trigonal CsMnVBr6 (P3m1) by r2SCAN+U+rVV10 (remark: the magnetic order is undecided) → largest atom-resolved magnetic moment 4.51 μ_B, volume magnetization μ0M 0.00 T, FM stabilisation energy against the most favourable competing order -24 meV per magnetic atom
grumiplucite (Bi2HgS4) by r2SCAN → ion-clamped dielectric constant (r²SCAN) 10.02
tetragonal ZrTiAg (I4mm) by r2SCAN → volume 19.1 Å3/atom
orthorhombic CsMn4PSe3 (Amm2) by r2SCAN+rVV10 → volume 28.5 Å3/atom
monoclinic Pb2FeSbO6 (C2/m) by r2SCAN → ΔEf -1.46 eV per atom
triclinic Fe2OBr4 (P1) by PBE → magnetization M 0.00 μB per atom
orthorhombic CuCoSe2Br4 (Fdd2) by GLLB-SC → calculated difference between the direct and fundamental band gaps (GLLB-SC) 0.03 eV
rhombohedral Na2Nb3B10 (R-3m) by PBE → magnetization M 0.00 μB per atom